DFT results

r2SCAN meta-GGA predicts that MoPd2Ge3 (space group Pmc21) has an interband ε2 (0.5 eV) of 29, an interband ε2 (0.75 eV) of 20, an interband ε2 (1 eV) of 20, an interband ε2 (1.25 eV) of 24, an interband ε2 (1.5 eV) of 22 and an interband ε2 (2 eV) of 21.
r2SCAN meta-GGA predicts that Ca₅Pb₃ (space group P6₃/mcm, No. 193) has an interband ε2 (0.5 eV) of 20, an interband ε2 (0.75 eV) of 13, an interband ε2 (1 eV) of 10, an interband ε2 (1.25 eV) of 15, an interband ε2 (1.5 eV) of 13 and an interband ε2 (2 eV) of 15.
r2SCAN meta-GGA gives CaIn₂ (space group P6₃/mmc, No. 194) an interband ε2 (0.5 eV) of 6.7, an interband ε2 (0.75 eV) of 5.5, an interband ε2 (1 eV) of 8.9, an interband ε2 (1.25 eV) of 18, an interband ε2 (1.5 eV) of 25 and an interband ε2 (2 eV) of 61.
r2SCAN meta-GGA predicts that Pd4CuSb2 (space group P4/mmm) has an interband ε2 (3 eV) of 8.0 and an interband ε2 (5 eV) of 7.4.
r2SCAN meta-GGA predicts that YPd₂Zn (space group P6₃/mmc, No. 194) has an interband ε2 (0.5 eV) of 74, an interband ε2 (0.75 eV) of 56, an interband ε2 (1 eV) of 38, an interband ε2 (1.25 eV) of 25, an interband ε2 (1.5 eV) of 14 and an interband ε2 (2 eV) of 8.6.
r2SCAN meta-GGA predicts that YbRuRhGe₂ (space group I4̄m2, No. 119) has an interband ε2 (3 eV) of 10 and an interband ε2 (5 eV) of 6.7.
r2SCAN meta-GGA gives Sc₂AlGe₂ (space group C2/m, No. 12) an interband ε2 (3 eV) of 15 and an interband ε2 (5 eV) of 12.
r2SCAN meta-GGA predicts that ordered Ba₀.₅Ca₀.₅AuGe (space group P3̄m1, No. 164) has an interband ε2 (0.5 eV) of 22, an interband ε2 (0.75 eV) of 20, an interband ε2 (1 eV) of 15, an interband ε2 (1.25 eV) of 19, an interband ε2 (1.5 eV) of 14 and an interband ε2 (2 eV) of 14.
r2SCAN meta-GGA gives Cu6GaGe (space group Pmm2) an interband ε2 (3 eV) of 13 and an interband ε2 (5 eV) of 7.8.
r2SCAN meta-GGA gives CaTa₄N₆ (space group Cmcm, No. 63) an interband ε2 (3 eV) of 6.2 and an interband ε2 (5 eV) of 7.2.
r2SCAN meta-GGA gives Ca₃Zn₉Ga₂ (space group Immm, No. 71) an interband ε2 (3 eV) of 9.5 and an interband ε2 (5 eV) of 4.7.
r2SCAN meta-GGA gives La₂Pd₂Pt₆Sb (space group Amm2, No. 38) an interband ε2 (3 eV) of 13 and an interband ε2 (5 eV) of 6.8.